First-principles data

- gaseous NbF4(NHtBu)⁻, doublet, anion of: (tert-butylamido)tetrafluoroniobium: ωB97X-D3(BJ) E_ZPE 3.976 eV
- gaseous MnEt(CO)4⁻, doublet, rearranged, anion of: tetracarbonyl(ethyl)manganese: ωB97X-D3(BJ) E_ZPE 2.674 eV
- gaseous MnCp(CO)2(CNMe)⁺, doublet, cation of: dicarbonyl(cyclopentadienyl)(methyl isocyanide)manganese: ωB97X-D3(BJ) E_ZPE 4.127 eV
- gaseous BCl2(NiPr2), name: dichloro(diisopropylamino)borane: ωB97X-D3(BJ) E_ZPE 5.581 eV
- gaseous NbF5(OMe2)⁺, doublet, in loosely held pieces, cation of: (dimethyl ether)pentafluoroniobium: ωB97X-D3(BJ) E_ZPE 2.430 eV
- gaseous Sc(NH2)(NEtMe)2⁺, doublet, rearranged, cation of: amidobis(ethylmethylamido)scandium: ωB97X-D3(BJ) E_ZPE 6.652 eV